Simulation summary

When Ba4Mo2O7 [#12] is calculated with r²SCAN+U, the total magnetic moment per atom is 0.00 μ_B/atom.

We ran DFT (r2SCAN) on Hf2MnO6Sr [#26] and found that its crystallographic density Dx is 7.57 g/cc, its formation energy with respect to competing phases is 54 meV per atom and its E_coh is 6.77 eV atom⁻¹.

When defect chalcopyrite Al2HgTe4 is calculated with HSEsol, the total magnetic moment per atom is 0.00 μ_B/atom.

We ran DFT (PBE) on LaIrGe [P63/mmc] and found that its total magnetic moment per atom is 0.00 μ_B/atom.

When PtSnBr4Cl2 [P1] is calculated with hybrid DFT (HSE06), the theoretical lowest direct bandgap is 1.99 eV.

We ran DFT (PBE) on Bi3Zr5 [#193] and found that its crystallographic density Dx is 9.33 g/cc, its formation energy with respect to competing phases is 39 meV per atom, its E_coh is 5.14 eV atom⁻¹ and its electronic density of states at the Fermi level N(EF) is 1.38 per eV per atom.

When LiMn4AsSe3 [Cm] is calculated with DFT (r2SCAN), the crystallographic density Dx is 4.15 g/cc and the E_coh is 3.59 eV atom⁻¹.

We ran DFT (PBE) on TiSb2 (titanium diantimonide) [#140] and found that its crystallographic density Dx is 7.37 g/cc, its formation energy with respect to competing phases is -52 meV per atom, its E_coh is 3.95 eV atom⁻¹ and its electronic density of states at the Fermi level N(EF) is 0.23 per eV per atom.

When Co2O5Rb2 [#155] is calculated with DFT (r2SCAN), the total magnetic moment per atom is 0.00 μ_B/atom.

When BaNi4O8 [R-3m] is calculated with r²SCAN+U, the total magnetic moment per atom is 0.00 μ_B/atom.

When FeGd3O6 [#36] is calculated with DFT (PBE), the formation energy is -2.93 eV atom⁻¹.

When CaFeO3 [Pnma] is calculated with DFT (r2SCAN), the G is 90 GPa and the E-modulus is 232 GPa.